Relaxed structures from a DFT study of the gas-phase abstraction Sn(N(CH3)2)4 + CH3 → Sn(CH3NCH2)(N(CH3)2)3 + CH4

They can include metastable forms and fragments. Learned potentials proposed many of the starting structures.

A free molecule (8 C, 23 H, 4 N and 1 Sn atoms, doublet), relaxed in ωB97X-D3(BJ):
36
pbc="F F F"
Sn 0.035 0.069 -0.053
C -1.379 2.446 -1.14
H -0.652 2.971 -0.516
H -1.817 2.958 -2.003
N -1.341 1.063 -1.147
C -2.201 0.376 -2.091
H -2.047 -0.712 -2.027
H -3.267 0.585 -1.884
H -1.992 0.691 -3.131
C 2.676 0.972 -1.051
H 2.598 1.606 -0.154
H 3.734 0.667 -1.159
H 2.42 1.599 -1.93
N 1.824 -0.199 -0.924
C 1.846 -1.034 -2.113
H 2.863 -1.434 -2.284
H 1.165 -1.892 -1.997
H 1.548 -0.487 -3.032
C 1.43 0.751 2.465
H 2.267 0.328 1.888
H 1.098 -0.019 3.192
H 1.823 1.604 3.049
N 0.367 1.191 1.578
C -0.785 1.711 2.293
H -1.227 0.976 2.998
H -0.497 2.6 2.886
H -1.568 2.026 1.587
C 0.135 -2.817 0.675
H -0.231 -3.812 0.358
H 0.21 -2.833 1.783
H 1.152 -2.689 0.273
N -0.744 -1.771 0.183
C -2.08 -1.853 0.746
H -2.708 -1.026 0.378
H -2.57 -2.799 0.448
H -2.087 -1.814 1.855

The reactants' complex (9 C, 27 H, 4 N and 1 Sn atoms, doublet), relaxed in ωB97X-D3(BJ):
41
pbc="F F F"
Sn 0.418 -0.194 -0.015
C -0.385 1.655 2.175
H -0.96 1.018 2.879
H -1.078 1.996 1.391
H -0.053 2.547 2.738
N 0.755 0.97 1.591
C 1.677 0.464 2.593
H 2.12 1.299 3.169
H 2.501 -0.088 2.115
H 1.192 -0.217 3.323
C -2.031 -1.786 0.558
H -2.568 -2.709 0.268
H -2.488 -0.949 0.009
H -2.221 -1.622 1.64
N -0.618 -1.9 0.242
C 0.036 -2.967 0.979
H -0.072 -2.863 2.079
H -0.391 -3.949 0.7
H 1.112 -2.992 0.748
C -1.261 0.291 -2.434
H -1.504 -0.762 -2.225
H -2.196 0.796 -2.743
H -0.572 0.314 -3.304
N -0.701 0.927 -1.255
C -0.292 2.3 -1.491
H 0.431 2.396 -2.328
H 0.178 2.722 -0.59
H -1.168 2.93 -1.74
C 3.256 0.261 -0.773
H 4.268 -0.181 -0.692
H 3.209 0.798 -1.743
H 3.152 1.008 0.029
N 2.24 -0.768 -0.645
C 2.297 -1.748 -1.715
H 2.212 -1.293 -2.725
H 1.484 -2.484 -1.609
H 3.256 -2.3 -1.685
C -3.807 1.771 0.119
H -4.514 2.383 -0.445
H -2.836 1.5 -0.307
H -4.078 1.428 1.121
